Calculated properties

| Compound | Case | Theory | Remark | Result |
|---|---|---|---|---|
| non-crystalline In–Ga–Zn oxide with [In]:[Ga]:[Zn] = 3:2:1 | O atom (bonded to 2 In and 1 Ga at 1.81 to 2.22 Å), defect-free, quenched sample 3 | HSE06 on r2SCAN geometries | such values missed their lab check; a learned potential made the glass; the sign means little, as η is near 1 | ¹⁷O quadrupolar coupling constant C_Q 5.22 MHz |
| a-GaZnO (Ga:Zn = 1:2) | O atom (bonded to 3 Zn; 2.98 Å from the defect) at interstitial H (charge +1; as a hydroxyl; nearest metals Zn at 2.5 Å, Ga at 2.5 Å, Zn at 2.6 Å, Zn at 2.9 Å and Zn at 3.1 Å) | LAK on r2SCAN geometries | such values missed their lab check; a learned potential made the glass | ¹⁷O quadrupolar coupling constant C_Q 3.90 MHz |
| amorphous In-Ga-Zn oxide (In:Ga:Zn = 1:1:4) | O atom (bonded to 2 Ga and 2 Zn; to 2 Ga and 1 Zn without the defect; 3.39 Å from the defect) at an O vacancy holding one H (charge -1; as H on metal; the missing O was bonded to 2 Ga and 2 Zn; nearest metals Zn at 1.3 Å, Ga at 1.9 Å, Ga at 2.4 Å, Zn at 2.5 Å and Zn at 2.9 Å) | LAK on r2SCAN geometries | such values missed their lab check; a learned potential made the glass; metals trap two of the electrons, and in HSE06 such forms are almost never as stable as charge +1; the sign means little, as η is near 1 | ¹⁷O quadrupolar coupling constant C_Q 3.36 MHz |
| non-crystalline In–Ga–Zn oxide with [In]:[Ga]:[Zn] = 3:1:1 | O atom (bonded to 4 In; 3.19 Å from the defect) at interstitial H (charge -1; as H on metal; nearest metals In at 1.9 Å, In at 1.9 Å, Ga at 3.2 Å, Ga at 3.3 Å and Ga at 3.3 Å) | HSE06 on r2SCAN geometries | such values missed their lab check; a learned potential made the glass; usually not the lowest form at this charge | ¹⁷O quadrupolar coupling constant C_Q 3.43 MHz |
| amorphous In-Zn oxide (In:Zn = 5:1) | O atom (bonded to 3 In; 3.75 Å from the defect) at interstitial H (charge -1; as H on metal; nearest metals In at 1.8 Å, In at 2.1 Å, In at 2.8 Å, In at 3.1 Å and In at 3.2 Å) | LAK on r2SCAN geometries | such values missed their lab check; a learned potential made the glass; usually not the lowest form at this charge | ¹⁷O quadrupolar coupling constant C_Q 4.41 MHz |
| a-InGaO (In:Ga = 2:1) | O atom (bonded to 3 In at 2.02 to 2.14 Å), defect-free, quenched sample 6 | HSE06 on r2SCAN geometries | such values missed their lab check; a learned potential made the glass | ¹⁷O quadrupolar coupling constant C_Q 6.10 MHz |
| amorphous In-Ga-Zn oxide (In:Ga:Zn = 1:4:1) | O atom (bonded to 3 Ga at 1.84 to 1.98 Å), defect-free, quenched sample 5 | r2SCAN meta-GGA | such values missed their lab check; a learned potential made the glass | ¹⁷O quadrupolar coupling constant C_Q 5.18 MHz; η_Q 0.32 |
| a-InZnO (In:Zn = 1:3) | O atom (bonded to 1 In and 3 Zn; 3.71 Å from the defect) at interstitial H (charge -1; as a hydroxyl; nearest metals Zn at 2.3 Å, Zn at 2.5 Å, Zn at 2.7 Å, In at 2.7 Å and In at 2.7 Å) | r2SCAN meta-GGA | such values missed their lab check; a learned potential made the glass; it may ionize in a larger cell; metals trap two of the electrons, and in HSE06 such forms are almost never as stable as charge +1 | ¹⁷O quadrupolar coupling constant C_Q 1.35 MHz; η_Q 0.51 |
| amorphous In2O3 | O atom (bonded to 4 In at 2.13 to 2.19 Å), defect-free, quenched sample 5 | r2SCAN meta-GGA | such values missed their lab check; a learned potential made the glass | ¹⁷O quadrupolar coupling constant C_Q -0.82 MHz; η_Q 0.80 |
| amorphous In-Ga-Zn oxide (In:Ga:Zn = 1:3:2) | O atom (bonded to 2 Ga and 1 Zn; 2.81 Å from the defect) at interstitial H (charge +1; as a hydroxyl; nearest metals Ga at 2.3 Å, Ga at 2.4 Å, Zn at 2.5 Å, Zn at 2.9 Å and Ga at 3.1 Å) | LAK on r2SCAN geometries | such values missed their lab check; a learned potential made the glass; includes a lasting rearrangement of the glass | ¹⁷O quadrupolar coupling constant C_Q 5.26 MHz |
| amorphous InGaZnO4 | O atom (bonded to 3 In and 1 Zn; 3.48 Å from the defect) at interstitial H (charge +1; as a hydroxyl; nearest metals Zn at 2.6 Å, In at 2.6 Å, Ga at 2.6 Å, In at 2.7 Å and Zn at 2.8 Å) | r2SCAN meta-GGA | such values missed their lab check; a learned potential made the glass; includes a lasting rearrangement of the glass | ¹⁷O quadrupolar coupling constant C_Q 4.64 MHz; η_Q 0.81 |
| amorphous In-Zn oxide (In:Zn = 1:2) | O atom (bonded to 2 In and 2 Zn at 2.01 to 2.19 Å), defect-free, quenched sample 7 | HSE06 on r2SCAN geometries | such values missed their lab check; a learned potential made the glass; the sign means little, as η is near 1 | ¹⁷O quadrupolar coupling constant C_Q -3.42 MHz |